fluorine incorporated in place of oxygen in an amorphous oxide of In, Ga and Zn in the atomic ratio 2:1:1, where the host O had one 1.87 Å bond to Ga and two bonds to In of 2.05 and 2.14 Å by HISS (remark: a learned potential made the glass; not checked against measurements; one site in one model) -> reaction energy for filling the oxygen vacancy with ½F2 (charge state 0 → +1, Fermi level at the CBM, negative if favorable) -4.00 eV, reaction energy for filling the oxygen vacancy with ½F2 (charge state +2 → +1, Fermi level at the CBM, negative if favorable) -5.78 eV
Si-substituted Pca2₁ ZrO2, 6.25% of cation sites, εxx = εyy = -2% referred to the polar phase's (001) plane, this phase's own lowest-energy orientation, one SQS realization, Zr30Si2O64 by HSE06 on r²SCAN+rVV10 geometries (remark: not checked against measurements) -> highest occupied level relative to that of the polar Pca2_1 film, aligned at the anions -0.07 eV, E_CBM − E_CBM(polar Pca21 film), aligned at the anions 0.06 eV
Be in place of Al at the 180° domain wall on (10-10) in wurtzite AlN, the zigzag inversion boundary IDB*, charge -1, one defect per 185 Å² of wall, wall moving held flat by PBEsol on r²SCAN+rVV10 geometries (remark: not checked against measurements) -> total barrier to moving the same area of domain wall with no defect present 5.594 eV
organosilica glass (SiCOH) with Si:CH3 = 3:1 (model composition Si30C10O55H30), reaction Si-O + H2 → Si-H + H-O of one molecule with one Si-O bond, TS, one representative site with initial d(Si–O) = 1.6 Å and ∠Si–O–Si = 164°, attacked Si neighbors 4 O, leaving O neighbors 2 Si by r²SCAN+rVV10 (remark: the glass is a bond-switching model) -> imaginary vibrational frequency with the remaining glass atoms frozen 507 cm^-1, r(Si_attacked–O_leaving) 1.82 Å, distance between the attacked Si and the attacking H of the molecule 1.62 Å, distance between the attacking H of the molecule and the transferred H 1.24 Å, r(leaving O···transferred H) 1.07 Å
gallium-doped wurtzite Al0.67Sc0.33N (8.33% of cation sites), film orientation (0001), +1% biaxial strain, single quasi-random Al28Sc16Ga4N48 supercell, mono-domain by r²SCAN (remark: not checked against measurements) -> piezoelectric stress constant e33 2.72 C/m², piezoelectric stress constant e31 -0.67 C/m², piezoelectric stress constant e15 -0.17 C/m², thin-film piezoelectric stress constant e31,f (clamped) -2.50 C/m²
Mg + S system (two neutral atoms in free space), lowest state found, a positive value means S is the positive end of the dipole by scalar-relativistic r²SCAN -> μ at 1.5 Å separation -5.21 D, μ at 1.6 Å separation -5.90 D, μ at 1.8 Å separation -6.86 D, μ at 2 Å separation -7.46 D
Pd + Ir system (two neutral atoms in free space), zero of energy at infinitely separated atoms, lowest electronic state obtained by scalar-relativistic r²SCAN (remark: not checked against measurements) -> interaction energy at a separation of 0.9 Å 418.2 eV, interaction energy at a separation of 1 Å 252.7 eV
BaAg (Pnma), r2SCAN structure, axes b < c < a by r²SCAN + Boltzmann transport with a constant mean free path (remark: this method missed its lab check; the mean Hall coefficient's sign depends on the scattering that is assumed; the bands' parts of the mean Hall coefficient nearly cancel, so unequal scattering could change even its sign) -> ordinary Hall coefficient R0 at 295 K in a weak field parallel to a (negative for electron-like carriers) -0.077 ×10⁻¹⁰ m³/C, ordinary Hall coefficient R0 at 295 K in a weak field parallel to b (negative for electron-like carriers) -6.11 ×10⁻¹⁰ m³/C, ordinary part of the weak-field Hall coefficient at 295 K for H//c (RH < 0 if electron-like) 0.189 ×10⁻¹⁰ m³/C, 295 K ordinary Hall coeff. (low field, avg. over directions, − for electrons, + for holes) -2.00 ×10⁻¹⁰ m³/C
amorphous In-Ga-Zn-O (In:Ga:Zn = 1:3:2), Zn atom (bonded to 4 O; 3.64 Å from the defect) at an O vacancy holding one H (charge -1; as H on metal; the missing O was bonded to 1 In, 1 Ga and 2 Zn; nearest metals Ga at 1.5 Å, Zn at 1.9 Å, Zn at 2.6 Å, In at 2.7 Å and Ga at 3.6 Å) by r²SCAN (remark: not checked against measurements; a learned potential made the glass; it may ionize in a larger cell; metals trap two of the electrons, and in HSE06 such forms are almost never as stable as charge +1; without the cell's charged background, about 0.2 eV higher per unit of positive charge; with the core hole its sign may differ) -> Zn 1s XPS binding energy shift (initial-state approximation) referenced to the mean of all Zn sites in the defect-free film 0.48 eV, Zn 1s binding energy shift in the initial-state approximation, relative to the same atom without the defect 0.60 eV
zinc-blende aluminum monophosphide, Ru interstitial defect by DD-RSH-CAM (remark: a lower state may be missing; this method missed its lab check on levels) -> ZPL position for hole capture by a center of charge 0 1.39 eV, dFC (hole capture, initial charge state 0) 0.27 eV, mean phonon energy of the q → q + 1 hole-capture transition with q = 0 42 meV, lower limit of the Huang-Rhys parameter for hole capture at q = 0 6.4, classical activation energy for non-radiative capture of a hole by the defect with charge 0 1.17 eV, emission peak energy for radiative hole capture in charge state 0 1.12 eV
low quartz (silicon(IV) oxide), defect pair of N at the O position and a Cu interstitial defect, charge +2, spin 1, about C1 symmetry, nucleus: Si with 3 O at 1.57 to 1.64 Å and 1 N at 1.77 Å, 1.77 Å from the atom with the most spin, mean of 2 alike by PBEsol on HSE06 geometries (remark: the isotropic part lacks core polarization) -> ²⁹Si isotropic hf coupling (Axx + Ayy + Azz)/3 13.5 MHz, silicon-29 dipolar hyperfine coupling constant (A∥ − A_iso)/2 -0.53 MHz
non-crystalline InGaZnO4, Ga atom (neighbours O at 1.82, 1.90, 1.93 and 2.16 Å; H at 1.79 Å; nearest metal Zn at 2.99 Å; 1.79 Å from the defect) at an O vacancy holding one H (charge +1; as H on metal; the missing O was bonded to 1 In, 2 Ga and 1 Zn; nearest metals Ga at 1.9 Å, Zn at 2.1 Å, In at 2.3 Å, Ga at 2.5 Å and Ga at 2.9 Å) by LAK ΔSCF on r²SCAN geometries (remark: not checked against measurements; a learned potential made the glass; without the cell's charged background, about 0.2 eV higher per unit of positive charge) -> Ga 2p core-level shift (CLS) from the mean Ga binding energy in the pristine film 0.21 eV